Calculated properties

| crystal | system | theory | remark | log10 of the rate constant in s⁻¹ (200 °C) | log10 of the rate constant in s⁻¹ (300 °C) | log10 of the rate constant in s⁻¹ (400 °C) |
|---|---|---|---|---|---|---|
| inward migration of atomic fluorine at the (100) surface of molybdenum | 1.3 fluorine atoms nm⁻², surface to subsurface (depth ≤ 2.15 Å), most stable site in each region | BEEF-vdW + harmonic transition-state theory on rescaled rev-vdW-DF2 geometries and vibrations | not checked against measurements | -48.6 | -38.0 | -30.6 |
| boron outdiffusion at the rhodium (110) surface | θ_B = 1.6 nm⁻², IS: lowest subsurface minimum at depth ≤ 2.15 Å, FS: lowest on-surface minimum | rev-vdW-DF2 + harmonic transition-state theory | not checked against measurements; a host atom moved far off its site | 10.8 | 11.2 | 11.4 |